Calculated properties

Task: estimate the transition-state theory on r2SCAN+rVV10 result for the reaction [C4H10O3Si]H* + Ru(EtCp)2 → [C4H10O3Si]Ru(EtCp)* + EtCpH (Ru(EtCp)2 = bis(ethylcyclopentadienyl)ruthenium) at a full inhibitor layer of butyltrihydroxysilane (bound by Si(nBu)(OH)3 → SiC4H11O3* + ½ H2; 5.4 per nm²), less one molecule per cell, on bare (111) face of copper (surface cell area 1.48 nm², p = 10 Pa) (remark: not checked against measurements; from a constrained structure, not a true saddle; the reference layer relaxed to a lower form; with estimated vibrations).
Answer: log10 of the prefactor of the reaction from the adsorbed state in s⁻¹ (250 °C) 13.9 and log10 of the rate constant of the reaction from the adsorbed state in s⁻¹ (250 °C) -29.9

Q: What does transition-state theory on r2SCAN+rVV10 give for the reaction C6H15Si* + H2 → C6H16Si + H* at a full inhibitor layer of butyl(dimethylamino)dimethylsilane (bound by SiMe2(nBu)(NMe2) + H* → SiC6H15* + C2H7N; 2.7 per nm²) on amorphous Al2O3 surface with an OH density of 7.2 nm⁻² (surface cell area 1.11 nm², p = 10 Pa) (remark: this method missed its lab check on layers' densities and losses; one patch of a glass that a learned potential made; the slab has a lower form; with estimated vibrations)?
A: The log10 of the prefactor of the reaction from the adsorbed state in s⁻¹ (250 °C) is 11.6 and the log10 of the rate constant of the reaction from the adsorbed state in s⁻¹ (250 °C) is -10.1.

Task: estimate the transition-state theory on r2SCAN+rVV10 result for the reaction Si(OH)(OtBu)3 → Si(OH)(OtBu)2* + OtBu* (Si(OH)(OtBu)3 = tris(tert-butoxy)(hydroxy)silane) at a full inhibitor layer of butanethiol (bound by BuSH → C4H9S* + ½ H2; 5.7 per nm²), less one molecule per cell, on bare (0001) face of ruthenium (surface cell area 1.57 nm², p = 10 Pa) (remark: not checked against measurements; from a constrained structure, not a true saddle; with estimated vibrations).
Answer: log10 of the prefactor of the reaction from the adsorbed state in s⁻¹ (250 °C) 11.7 and log10 of the rate constant of the reaction from the adsorbed state in s⁻¹ (250 °C) -58.7

Q: What does transition-state theory on r2SCAN+rVV10 give for the reaction [C5H4N]* + Mo(cht)(CO)3 → [C5H4N]Mo(cht)(CO)2* + CO (Mo(cht)(CO)3 = tricarbonyl(cycloheptatriene)molybdenum) at a full inhibitor layer of pyridine (bound by pyridine → C5H4N* + ½ H2; 4.7 per nm²) on bare (110) face of tungsten (surface cell area 1.48 nm², p = 10 Pa) (remark: not checked against measurements; a higher saddle may lie on the way; a spectator ligand has slipped on or left its metal; an unconfirmed saddle; with estimated vibrations)?
A: The log10 of the prefactor of the reaction from the adsorbed state in s⁻¹ (250 °C) is 9.4 and the log10 of the rate constant of the reaction from the adsorbed state in s⁻¹ (250 °C) is -13.6.

Q: What does transition-state theory on r2SCAN+rVV10 give for the reaction O-[C3H9Si]* + Ni(dmap)2 → O-Ni(dmap)* + [C3H9Si]dmap (Ni(dmap)2 = bis(1-dimethylamino-2-propoxo)nickel) at a full inhibitor layer of (dimethylamino)trimethylsilane (bound by SiMe3(NMe2) + H* → SiC3H9* + C2H7N; 0.7 per nm²) on methylated amorphous SiO2 (a model of SiOCH), with 2.8 Si-CH3 and 1.4 OH per nm² (1.45 nm² cell, gas at 10 Pa) (remark: not checked against measurements; an unconfirmed saddle; one patch of a glass that a learned potential made; the slab may have a lower form; with estimated vibrations)?
A: The log10 of the prefactor of the reaction from the adsorbed state in s⁻¹ (250 °C) is 13.8 and the log10 of the rate constant of the reaction from the adsorbed state in s⁻¹ (250 °C) is -7.4.

Q: What does transition-state theory on r2SCAN+rVV10 give for the reaction Ge-H* + PH2(tBu) → Ge-PH2* + isobutane (PH2(tBu) = (tert-butyl)phosphine) on 2×1 reconstruction of the Si0.5Ge0.5 (100) surface terminated with one hydrogen per dimerized atom (surface cell area 1.22 nm², p = 10 Pa) (remark: this method missed its lab check on sticking probabilities; a lower path may exist; a structure isn't fully relaxed; one random arrangement of the alloy; with estimated vibrations)?
A: The log10 of the prefactor of the reaction from the adsorbed state in s⁻¹ (250 °C) is 12.0 and the log10 of the rate constant of the reaction from the adsorbed state in s⁻¹ (250 °C) is -15.4.

Task: estimate the transition-state theory on r2SCAN+rVV10 result for the reaction Hf(NMe2)4 → HfC6H18N3* + C2H6N* (Hf(NMe2)4 = tetrakis(dimethylamido)hafnium) at a full inhibitor layer of aniline (bound by aniline → C6H6N* + ½ H2; 3.9 per nm²), less one molecule per cell, on Mo(110) + (2×1)-O(3-fold hollow) at θ = 1/2 (surface cell area 1.82 nm², p = 10 Pa) (remark: not checked against measurements; from a constrained structure, not a true saddle; the inhibitors move aside, over an unknown barrier; the top may be a constrained point on the way into the layer; with estimated vibrations).
Answer: log10 of the prefactor of the reaction from the adsorbed state in s⁻¹ (250 °C) 7.8 and log10 of the rate constant of the reaction from the adsorbed state in s⁻¹ (250 °C) -9.1

Task: estimate the transition-state theory on r2SCAN+rVV10 result for the reaction Ru(C5H5)(CO)2* + H2 → RuH(CO)2* + CpH on product state of O-H* + RuCpEt(CO)2 → O-Ru(C5H5)(CO)2* + C2H6 on amorphous TiO2 with 4.1 OH per nm² (surface cell area 1.46 nm², p = 10 Pa) (remark: not checked against measurements; one patch of a glass that a learned potential made; with estimated vibrations).
Answer: log10 of the prefactor of the reaction from the adsorbed state in s⁻¹ (250 °C) 11.7 and log10 of the rate constant of the reaction from the adsorbed state in s⁻¹ (250 °C) -9.7

Task: estimate the transition-state theory on r2SCAN+rVV10 result for the reaction Ru(EtCp)(NC4H4) → C11H12NRu* + H* (by C-H scission, with the H going to the surface's N; Ru(EtCp)(NC4H4) = (ethylcyclopentadienyl)(pyrrolyl)ruthenium) on bare TiN(100) (1.16 nm² cell, gas at 10 Pa) (remark: this method missed its lab check on sticking probabilities; a lower, reacted state exists; crowded by its periodic images; with estimated vibrations).
Answer: log10 of the prefactor of the reaction from the adsorbed state in s⁻¹ (250 °C) 13.4 and log10 of the rate constant of the reaction from the adsorbed state in s⁻¹ (250 °C) 5.2

Task: estimate the transition-state theory on r2SCAN+rVV10 result for the reaction O-H* + Hf(MeCp)2Me2 → O-Hf(MeCp)2Me* + CH4 (Hf(MeCp)2Me2 = dimethylbis(methylcyclopentadienyl)hafnium) at a full inhibitor layer of acetylacetone (enol) (bound by Hacac + OH* → C5H7O2* + H2O; 3.3 per nm²) on amorphous HfO2 with 6.7 OH per nm² (1.19 nm² cell, gas at 10 Pa) (remark: not checked against measurements; from a constrained structure, not a true saddle; one patch of a glass that a learned potential made; with estimated vibrations).
Answer: log10 of the prefactor of the reaction from the adsorbed state in s⁻¹ (250 °C) 11.3 and log10 of the rate constant of the reaction from the adsorbed state in s⁻¹ (250 °C) -23.2

Task: estimate the transition-state theory on r2SCAN+rVV10 result for the reaction Ge-H* + MoCl5 → Ge-Cl* + MoHCl4 on Ge(100)-(2×1):H with one H per dimer atom (surface cell area 1.28 nm², p = 10 Pa) (remark: this method missed its lab check on sticking probabilities; a lower path may exist; an electron probably moves on adsorption; with estimated vibrations).
Answer: log10 of the prefactor of the reaction from the adsorbed state in s⁻¹ (250 °C) 12.2 and log10 of the rate constant of the reaction from the adsorbed state in s⁻¹ (250 °C) 5.8

Q: What does transition-state theory on r2SCAN+rVV10 give for the reaction aniline → NHPh* + H* (by N-H scission, with the H going to the surface's N) on bare cubic TaN(100), distorted (1.54 nm² cell, gas at 10 Pa) (remark: this method missed its lab check on sticking probabilities; a structure isn't fully relaxed; the ideal slab's distortion is peculiar to this cell; with estimated vibrations)?
A: The log10 of the prefactor of the reaction from the adsorbed state in s⁻¹ (250 °C) is 13.8 and the log10 of the rate constant of the reaction from the adsorbed state in s⁻¹ (250 °C) is 1.7.

Task: estimate the transition-state theory on r2SCAN+rVV10 result for the reaction [C5H14NSi]* + CoCp(CO)2 → C5H5* + [C5H14NSi]Co(CO)2* (CoCp(CO)2 = dicarbonyl(cyclopentadienyl)cobalt) at a full inhibitor layer of (dimethylamino)trimethylsilane (bound by SiMe3(NMe2) → SiC5H14N* + ½ H2; 2.0 per nm²), less one molecule per cell, on bare (0001) face of cobalt (surface cell area 1.47 nm², p = 10 Pa) (remark: not checked against measurements; from a constrained structure, not a true saddle; with estimated vibrations).
Answer: log10 of the prefactor of the reaction from the adsorbed state in s⁻¹ (250 °C) 13.1 and log10 of the rate constant of the reaction from the adsorbed state in s⁻¹ (250 °C) -11.4

Task: estimate the transition-state theory on r2SCAN+rVV10 result for the reaction HfCl4 → HfCl3* + Cl* at a full inhibitor layer of (dimethylamino)trimethylsilane (bound by SiMe3(NMe2) + H* → SiC3H9* + C2H7N; 2.8 per nm²), less one molecule per cell, on hydroxylated wurtzite ZnO(0001), with 5.6 bridging OH per nm² (1.44 nm² cell, gas at 10 Pa) (remark: not checked against measurements; the polar slab has an unscreened field; with estimated vibrations).
Answer: log10 of the prefactor of the reaction from the adsorbed state in s⁻¹ (250 °C) 12.8 and log10 of the rate constant of the reaction from the adsorbed state in s⁻¹ (250 °C) 7.2

Task: estimate the transition-state theory on r2SCAN+rVV10 result for the reaction Si-H* + MoOCl4 → Si-(MoOCl4·H)* on H-passivated Si(110) with a single H bonded to every outermost Si atom (surface cell area 1.25 nm², p = 10 Pa) (remark: this method missed its lab check on sticking probabilities; an electron probably moves on adsorption; the path was followed in a higher electronic state; with estimated vibrations).
Answer: log10 of the prefactor of the reaction from the adsorbed state in s⁻¹ (250 °C) 14.8 and log10 of the rate constant of the reaction from the adsorbed state in s⁻¹ (250 °C) 3.1

Task: estimate the transition-state theory on r2SCAN+rVV10 result for the reaction [C6H5N]H* + HfCl4 → [C6H5N]HfCl3* + HCl at a full inhibitor layer of aniline (bound by aniline → C6H6N* + ½ H2; 3.4 per nm²) on bare W-terminated WC(0001) (surface cell area 0.88 nm², p = 10 Pa) (remark: not checked against measurements; from a constrained structure, not a true saddle; the layer has a lower form; the products lie above the transition state; with estimated vibrations).
Answer: log10 of the prefactor of the reaction from the adsorbed state in s⁻¹ (250 °C) 13.1 and log10 of the rate constant of the reaction from the adsorbed state in s⁻¹ (250 °C) 0.9